Simulation summary

Calculations on LiCdPO4 (Pnma) (-1.5% uniaxial strain along [100]) with DFT-PBEsol (remark: doubtful) yield a harmonic mean of the directional hole effective masses of 2.401 m_e.